Calculated properties

crystal	space group	system	method	remark	result
a bilayer of SnSSe (S-Sn-Se from the bottom) on GaSe in AbbA BcA stacking	-	sites lettered from the bottom, anions in capitals, strained to a common lattice	rev-vdW-DF2 with spin-orbit coupling	not checked against measurements	highest valence-band energy minus the top-side vacuum energy, at 0.21 of the way from the Γ point to the K point -5.726 eV; fraction of the VBM probability density in layer 1 from the bottom 86 %; fraction of the VBM probability density in layer 2 from the bottom 14 %; conduction band edge at M with respect to the vacuum level above the slab -5.320 eV; fraction of the CBM probability density in layer 1 from the bottom 4 %; fraction of the CBM probability density in layer 2 from the bottom 96 %
MgZn3Se4	P-43m	Ge on Zn's site, an ordered alloy, with the pure elements as reservoirs	rev-vdW-DF2 with HSE06 band edges	not checked against measurements	E_form (E_F at midgap) 1.84 eV; equilibrium charge state for a mid-gap Fermi level 0.00 e
Rh monomer at a close-packed step on Pt(100)	-	-	RPBE	functionals disagree on its spin	relative energy of the lower-edge step site (terrace = 0) -0.116 eV
bare InP(110)	-	reacted Sn(NMe2)4 (split into C6H18N3Sn (on In) and C2H6N (on P)), coverage 0.68 per nm²	r2SCAN on r2SCAN+rVV10 geometries	other products may be lower	ΔE_vac relative to the adsorbate-free surface -0.50 eV
gas-phase abstraction W((CH3)3CN)2(N(CH3)2)2 + OH → W(CH3C(CH2)(CH3)N)((CH3)3CN)(N(CH3)2)2 + H2O	-	-	transition-state theory with Eckart tunneling on PBE0-D3(BJ)//ωB97X-D3(BJ)	not checked against measurements; overstated, as the saddle lies below the reactants	log10 k_HPL at 100 °C (k in cm³/molecule/s) -10.3; log10 k_HPL at 200 °C (k in cm³/molecule/s) -10.9; log10 k_HPL at 300 °C (k in cm³/molecule/s) -11.3; log10 k_HPL at 400 °C (k in cm³/molecule/s) -11.6
the reaction SiCl4* → SiCl3* + Cl* on Si-terminated NiSi2(111) precovered with 5.2 Cl per nm²	-	1.15 nm² cell	rev-vdW-DF2	this method missed its lab check on clean surfaces' barriers; it binds differently on the clean surface	coverage-induced shift of the transition-state energy from its clean-surface value, both relative to the gas phase 0.55 eV
gas-phase dissociation VH(vinyl)3⁺ (rearranged) → VH(vinyl)2 + C2H3⁺	-	-	ωB97M-V//ωB97X-D3(BJ)	not checked against measurements; unsure, as CCSD(T) disagrees	dissociation energy D_0 6.39 eV
reaction Al(CH3)(Cp)* → Al(CH3)* + (Cp)* on Al/Rh-terminated RhAl(110)	-	-	harmonic transition-state theory on r2SCAN+rVV10//rev-vdW-DF2	the same calculation in rev-vdW-DF2 missed its lab check on barriers; an adsorbate's ring lies on the surface, and has nearly left its metal	200 °C forward rate constant, log10(k/s⁻¹) 9.7; 300 °C forward rate constant, log10(k/s⁻¹) 10.3; 400 °C forward rate constant, log10(k/s⁻¹) 10.8
encounter complex for gas-phase conversion of Ti(CH3)Cl3 and AlI3 into TiCl3I and Al(CH3)I2 by ligand exchange	-	spin-zero state	PW6B95-D3(BJ)//ωB97X-D3(BJ)	not checked against measurements	298 K enthalpy referenced to the isolated reactants -66.4 kJ/mol
α-cristobalite SiO2(101) with a single-silanol density of 4.9 nm⁻²	-	band of the Si-O stretch of O bonded to Hf and Si (mixed with the Hf-O stretch of O bonded to Hf and Si; one mode per cell) at the reacting site after the step Hf-O-H* + HfCl4 → Hf-O-HfCl3* + HCl (earlier: HfCl4 binds at O-H and loses Cl as HCl, then H2O replaces the grafted group's Cl with OH, releasing HCl (three times)), 1.6 nm² per periodic cell	r2SCAN+rVV10	the product may have lower forms	fraction of the band's vibrational character from the assigned motion 68 %
the aqueous cleavage of the Si-O bond of Si(OSiH3)2(OH)-OH (a cluster model of SiO2) by acid hydrolysis with H3O⁺	-	3 further explicit waters, etchant at 1 mol/L, associative path	r2SCAN-D4/SMD//B3LYP-D4	this method missed its lab check; the change with temperature is unreliable; probably too high, as the hydronium must stay beside the bond	per-bond log10 TST rate (rate in s⁻¹) for 1 M etchant at T = 80 °C 0.5; per-bond log10 TST rate (rate in s⁻¹) for 1 M etchant at T = 160 °C 1.1
zero-bias junction of FE Hf0.5Zr0.5O2(001) (Pca2_1) with N-terminated TiN(111) on both sides	-	8 cation planes thick, ordered alloy, rock-salt TiN strained to fit the film, abrupt single-domain model, polarization counted from cubic fluorite, with 1 O added for each outermost cation at its top interface, polarized away from the top interface, at the interface that the polarization points away from	r2SCAN+rVV10	not checked against measurements; an electrode reconstructed	areal number density of film Zr to electrode Ti contacts 8.8 per nm²; closest Zr(film)···Ti(electrode) contact 3.14 angstrom; mean contact distance between the film's zirconium and the electrode's titanium atoms 3.49 angstrom; areal number density of film Hf to electrode Ti contacts 10.1 per nm²; closest Hf(film)···Ti(electrode) contact 3.28 angstrom; mean contact distance between the film's hafnium and the electrode's titanium atoms 3.62 angstrom
reaction Ir(cod)(Cp)* → Ir(cod)* + (Cp)* on Ir(111) precovered with 1.2 (Cp) per nm²	-	1.61 nm² cell, cod: 1,5-cyclooctadiene	r2SCAN+rVV10//rev-vdW-DF2	the same calculation in rev-vdW-DF2 missed its lab check on clean surfaces' barriers; DFT didn't follow the whole path; it binds differently on the clean surface; the clean surface's value is doubtful	coverage-induced shift of the transition-state energy from its clean-surface value, both relative to the gas phase 0.31 eV
wurtzite AlN	P63mc	Mg on Al's site next to S on N's site, charge +1, spin 1/2, about Cs symmetry, nucleus: S with 3 Al at 2.19 to 2.22 Å and 1 Mg at 2.35 Å, part of the defect, 3.16 Å from the atom with the most spin	PBEsol on HSE06 geometries	-	Voronoi spin population of the atom 0.059 electrons
Sb-substituted 2H-MoSe2 (P63/mmc, 1% of Se replaced, N_Sb = 3.2×10²⁰ cm⁻³)	-	bulk layered structure, periodically repeated neutral impurities, r2SCAN+rVV10 lattice of the pure host, spin-orbit coupling not included	r2SCAN on r2SCAN+rVV10 geometries	the same calculation in HSE06 missed its lab check	optical effective mass m*_opt (undoped host, rigid bands, same hole concentration) 0.960 m0; unscreened free-carrier plasma energy from rigid emptying of the undoped host's valence bands to the same hole concentration 0.681 eV
ZnInGaO4	R3m	Rh on In's site, ordered model, neutral, 1e20 defects/cm³, averaged over directions	r2SCAN + T-matrix and Boltzmann transport	this method missed its lab check; the real, disordered material conducts heat much less well	phonon thermal conductivity at 200 K 39.1 W/mK; phonon thermal conductivity at 400 K 16.2 W/mK; phonon thermal conductivity at 600 K 10.2 W/mK